Computed values

compound  symmetry  system  functional  remark  result
the reaction HfCpCl3* → HfCl3* + (Cp)* on Si-terminated HfSi(210) (axes b < c < a)  -  -  harmonic transition-state theory on rev-vdW-DF2  this method missed its lab check on barriers; DFT didn't follow the whole path  log₁₀ of the forward rate constant kf (s⁻¹) at 200 °C 6.0; log₁₀ of the forward rate constant kf (s⁻¹) at 300 °C 7.3; log₁₀ of the forward rate constant kf (s⁻¹) at 400 °C 8.2; log10 of the site-normalized backward rate constant in s⁻¹ at unit coverages, 300 °C 5.7; log10 of the reactive sticking coefficient at 300 °C 0.0
gaseous Fe(CO)3(N2)  -  name: tricarbonyl(dinitrogen)iron  CCSD(T)//ωB97X-D3(BJ)  not checked against measurements; spin-contaminated  vertical ionization energy 7.80 eV; EA_v 1.21 eV; EA_ad 1.95 eV; VDE of the anion 2.22 eV
a free-standing (001) film of 6 cation layers cut from monoclinic (P21/c) HfO2  -  2×1 cell, bare, doped with 2 In for Hf and 1 O vacancy per 53 Å² cell, dopants in the outermost cation layer  r2SCAN+rVV10  not checked against measurements; the k-mesh can miss a band edge  IP (surface near the dopants) 7.33 eV; ionisation energy of the far face 7.40 eV; dopant-side electron affinity 4.34 eV; far-side electron affinity 4.41 eV; calculated E_gap (counting any surface states) 2.99 eV
a Si dangling bond (backed by two Si and one O) near the interface of HfSiO4 on Si(001)  -  0.6 Å into the Si from interface 2, the lower (001) face of Si against HfSiO4, total charge -1, reaction: Si-H + H in a bond of the channel → bare Si + H2  r2SCAN  one path at one site in one model; the bonds that change differ from those named; only H's modes are counted, with one too many at the saddle; the same calculation in HSE06 missed its lab check  zero-point vibrational energy (ZPVE) correction to the forward barrier height, with H -0.080 eV; ZPE correction to the forward barrier (D) -0.057 eV; zero-point vibrational energy correction to the reverse activation barrier, ordinary hydrogen (¹H) -0.035 eV; zero-point energy correction to the reverse barrier for deuterium -0.024 eV; reaction ZPE change, products minus reactants, with ¹H -0.046 eV; ZPE correction to the reaction energy (D) -0.032 eV
interstitial H in amorphous InGaZnO4 (cooled at 3 K/ps)  -  168-atom sample no. 2, Fermi level at the conduction band minimum, against ½H2  DD-PBE0  a learned potential made the glass; the activation energy is too high, to judge by measurements  E_f + Em (lowest formation energy, long-range migration barrier), q = +1 0.77 eV
wurtzite InN  P63mc  interstitial O, charge +1, 1 unpaired electron, no free-carrier scattering, 1e20 defects/cm³, averaged over directions  r2SCAN + T-matrix and Boltzmann transport  this method missed its lab check on dopants that give free carriers; the defect's scattering is probably a little low; leaves out scattering by the defect's spin or reorientation; rough, as an atom is too loosely held to be harmonic  κ_lat at 300 K with defect-induced IFC changes alone (defect mass set to zero) 58.8 W/m·K
gaseous BH3(CO)  -  name: carbonyltrihydridoboron  binary-encounter-Bethe (BEB) theory on G0W0 levels//ωB97X-D3(BJ)  not checked against measurements  total electron-impact ionization cross section Q_ion(200 eV) 4.75 Å²; total electron-impact ionization cross section Q_ion(500 eV) 2.84 Å²; total electron-impact ionization cross section Q_ion(1000 eV) 1.74 Å²
antimonselite (Sb2Se3)  -  nitrogen-for-selenium substitution (N_Se), substitutional on Wyckoff letter c (multiplicity 4), antimony coordination number 3, mean neighbour distance 2.87 Å  r2SCAN+rVV10  -  net atomic charge of N from Bader analysis, defect charge state +4 -0.99 e; net atomic charge of N from Bader analysis, defect charge state +1 -1.51 e; net atomic charge of N from Bader analysis, defect charge state -1 -1.51 e
hydroxylated anatase-phase TiO2 (001), terminal OH site density 4.7 per nm²  -  reaction O-TiCl3* + O → O-TiOCl2* + Cl (ligand's substitution by a radical; following O-H* + TiCl4 → O-TiCl3* + HCl; the grafted Ti is bonded to one O and one OH of the surface), surface cell area 1.28 nm²  ωB97M-V//r2SCAN+rVV10  not checked against measurements  reaction energy from separated reactants to separated products -0.10 eV
gaseous CoCp(PMe3)  -  name: (cyclopentadienyl)(trimethylphosphine)cobalt  ωB97X-D3(BJ)  -  zero-point energy EZP 5.429 eV
amorphous Ga-Zn oxide (Ga:Zn = 5:1)  -  O atom (bonded to 4 Ga; 2.90 Å from the defect) at an O vacancy (charge 0; the missing O was bonded to 3 Ga; nearest metals Ga at 1.5 Å, Ga at 1.6 Å, Ga at 2.8 Å, Ga at 3.1 Å and Ga at 3.7 Å)  LAK on r2SCAN geometries  such values missed their lab check; a learned potential made the glass  ¹⁷O quadrupole coupling C_Q (eQV_zz/h) 2.30 MHz
surface step W(CH3)6* → W(CH3)5* + CH3* on Si-terminated tetragonal WSi2(112) with a preadsorbed H coverage of 7.2 nm⁻²  -  1.24 nm² surface supercell  harmonic transition-state theory on rev-vdW-DF2  this method missed its lab check on clean surfaces' barriers; may be too fast, as any rise to the separated fragments isn't counted  log₁₀ of the forward rate constant kf (s⁻¹) at 200 °C 4.8; log₁₀ of the forward rate constant kf (s⁻¹) at 300 °C 6.3; log₁₀ of the forward rate constant kf (s⁻¹) at 400 °C 7.4
β-Si3N4(0001) with 6.0 NH2/nm² and 6.0 NH/nm²  -  band of the N-H stretch of weakly hydrogen-bonded NH bonded to two Si (2 modes per cell) at the reacting site before the step Ru(dmbd)(CO)3 → Ru(dmbd)(CO)2* + CO (dmbd = 2,3-dimethylbutadiene), 1.5 nm² supercell  rev-vdW-DF2  -  average interatomic distance in the bonds that stretch 1.032 angstrom
CH2OH on Ru(10-15) in the presence of preadsorbed acac (1.8 ligands/nm²)  -  1.69 nm² cell, acac: acetylacetonate  rev-vdW-DF2  this method missed its lab check on clean surfaces  formation energy referenced to gas-phase CH4, H2O and H2 0.17 eV
hydroxylated monoclinic ZrO2(001), with 7.5 bridging OH per nm², after replacing 1.9 OH per nm² by Br  -  1.07 nm² cell  r2SCAN+rVV10  -  number of broken back bonds per cell 0
fluorinated (110) surface of rutile SnO2 bearing 9.3 F atoms per nm²  -  reaction Sn(SCH3)* + 3 F* → Sn vacancy + SnF3(SCH3)(g) at a top Sn atom (originally bonded to 5 O and 1 F), surface unit cell of 1.29 nm²  r2SCAN+rVV10  not checked against measurements; a structure isn't fully relaxed; its electronic state is in doubt; sensitive to the slab's thickness  desorption energy of the volatile etch product 5.69 eV